crystal; space group; system; functional; conduction band minimum below the vacuum level [eV]
MgGeO2(001) slab; Pnma, #62; 5.0 Å thick film; r2SCAN; 2.89
SnGeSe4; P2/m, #10; 2D sheet, number of layers: 1; LDA; 5.57
beta-NaFeO2-type MgSiN2(100) slab; -; 13.3 Å thick film; PW91; 2.63
In2GaP3 (indium gallium phosphide); Imm2, #44; (100)-oriented surface, 8.1 Å thick film; PBE; 3.99